Simulation summary

monoclinic InAl₂Sb₃ (space group Cc, monoclinic), (010)-oriented surface, 13.3 Å film
functional: DFT-PBEsol
surface energy: 0.54 J/m²

tetragonal LaAu₂GaSn (space group P4/nmm, tetragonal), (100)-oriented surface, 6.8 Å film
functional: HISS+SOC
calculated band gap: 0.00 eV

trigonal Ba₃Hf₂MnO₉ (space group P3̄m1, trigonal), neutral V_{Ba} (site 2 of 2), 30-atom cell
functional: DFT (r2SCAN)
remark: doubtful: the moment doesn't fit the electron count, so bands are partly filled on this k-mesh
calculated widest gap near the Fermi level: 2.067 eV
calculated gap between filled and empty levels: 0.000 eV

full-Heusler CrCo₂Ge, (110)-oriented surface, 8.0 Å film
functional: hybrid DFT (HSE06)
net moment: 1.25 μB per atom

Ta5Nb2MoC8 (space group C2/m), Sc substituting for Ta (site 1 of 4), 1 in 10
functional: r2SCAN+D3(BJ)
remark: doubtful
substitution energy: -1.12 eV

ZrB12 (space group Fm-3m), (001) surface, 7.4 Å film
functional: DFT (r2SCAN)
density of states within about 0.2 eV of the Fermi level: 0.222 states/eV per atom

orthorhombic ordered Ta₀.₇₅Nb₀.₂₅Co₃ (space group Cmmm, orthorhombic), neutral V_{Ta} (site 2 of 2), 32-atom cell
functional: DFT-PBEsol
density of states within about 0.4 eV of the Fermi level: 1.183 states/eV per atom
spin polarisation near the Fermi level: -39.99 %
net spin moment of the cell: 17.04 μB
largest spin moment on one atom: 1.115 μB

monoclinic ordered Sr₀.₇₅Ca₀.₂₅O₃ (space group C2, monoclinic)
functional: MACE-MPA-0 (machine-learned potential)
volume: 14.2 Å³ per atom

tetragonal Pd₇In (space group I4/mmm, tetragonal)
functional: DFT-PBEsol
lowest optical phonon at the zone centre (negative if imaginary): 100.4 cm⁻¹

ScPtGaAl, (110) film, about 12 Å thick (on the ordered crystal's own axes), with Zr for the outermost Sc
functional: DFT-PBEsol
density of states within about 0.2 eV of the Fermi level: 0.557 states/eV per atom

RuBiPb (space group Fdd2)
functional: DFT (r2SCAN)
energy of formation: 0.20 eV per atom

Hf3ZrS7Te (space group P3m1), Ta substituting for Zr, 1 in 4
functional: r2SCAN-L
density of states within about 0.4 eV of the Fermi level: 0.229 states/eV per atom

trigonal Ti₆Al₂O (space group P3̄m1, trigonal)
functional: SCAN+rVV10
remark: doubtful: it includes the strain energy of another functional's geometry
energy of formation: -0.94 eV per atom

rhombohedral Sr₂CuO₂Br (space group R3̄m, rhombohedral), I_{Br}, 1 in 4
functional: HSEsol
calculated widest gap near the Fermi level: 4.091 eV
calculated gap between filled and empty levels: 4.091 eV

rhombohedral La₄AuAg₂Ga (space group R3̄m, rhombohedral)
functional: DFT-PBEsol
calculated band gap: 0.00 eV

WTi2O6, (10-10) film, about 13 Å thick (on the ordered crystal's own axes), with V for the outermost Ti
functional: DFT-PBEsol
calculated band gap: 0.00 eV

trigonal Pb₃Sn₃S₂Se₄ (space group P3̄m1, trigonal), (101̄0)-oriented surface, 10.9 Å film
functional: vdW-DF3-opt1
ionization potential: 4.82 eV

monoclinic Ba₃LaS₄ (space group P2/c, monoclinic)
functional: DFT (r2SCAN)
density of states within about 0.4 eV of the Fermi level: 0.298 states/eV per atom

cotunnite HfO2 (space group Pnma)
functional: DFT (r2SCAN)
energy of formation: -3.69 eV per atom
expt.: HfO2 (phase not stated): formation enthalpy -273.6 kcal/mol (298.15 K, combustion calorimetry)

trigonal InAl₂P₃ (space group P3m1, trigonal)
functional: hybrid DFT (HSE06)
calculated widest gap near the Fermi level: 1.952 eV
calculated gap between filled and empty levels: 1.952 eV

hexagonal Ru₂IrCo (space group P6̄m2, hexagonal), Ni_{Ir}, 25% Ni
functional: TM
remark: doubtful
net spin moment of the cell: 4.001 μB

orthorhombic Ti₆WIr₅ (space group Cmmm, orthorhombic), neutral V_{Ir} (site 1 of 3), 36-atom cell, from the pure elements
functional: DFT-PBEsol
defect formation energy: 2.09 eV

SnSSe, neutral S_{Se} in a sheet, 24-atom cell
functional: rSCAN
electron affinity: 5.25 eV

trigonal Ti₃Si₅C₈ (space group P3m1, trigonal), P_{Si} (site 1 of 5), 5% P
functional: hybrid DFT (HSE06)
calculated gap between filled and empty levels: 0.000 eV
largest spin moment on one atom: 0.057 μB